Calculated properties

Crystal & Symmetry & System & Functional & Remark & Result \\
\hline
ordered Zr$_{0.5}$Hf$_{0.25}$Ti$_{0.25}$GeSi & #5 & - & DFT (LDA) & - & density of states within about 0.4 eV of the Fermi level 0.357 states/eV per atom \\
CuAl7 & R-3m & neutral Al vacancy (site 3 of 4), 32-atom cell & DFT (LDA) & - & density of states within about 0.4 eV of the Fermi level 0.389 states/eV per atom \\
vacancy-ordered double perovskite Rb$_2$WCl$_6$(111) surface & #225 & 22.7 Å thick & r²SCAN+rVV10 & doubtful: it includes the strain energy of another functional's geometry & surface energy 0.19 J/m² \\
ordered PbSnTe$_{0.5}$Se$_{1.5}$ & #139 & - & PET-OMat-S (machine-learned potential) & - & highest zone-centre vibration of the computed cell 124.0 cm⁻¹ \\
ordered MoTe$_{1.5}$S$_{0.5}$ & #8 & - & DFT (LDA) & doubtful: it includes the strain energy of another functional's geometry & energy of formation -0.47 eV per atom \\
ordered NbAs$_{0.5}$P$_{0.5}$(010) surface & #44 & 3.4 Å thick & DFT (PBEsol) & doubtful: the gap is so narrow that the bands may be crossed or inverted & calculated band gap 0.08 eV \\
NaMoO$_2$(11$\bar{2}$0) surface & #166 & 8.5 Å thick & DFT (r2SCAN) & - & work function 2.30 eV \\
VMnP & P4/nmm & - & MACE-MPA-0 (machine-learned potential) & - & lowest optical phonon at the zone centre (negative if imaginary) 116.9 cm⁻¹ \\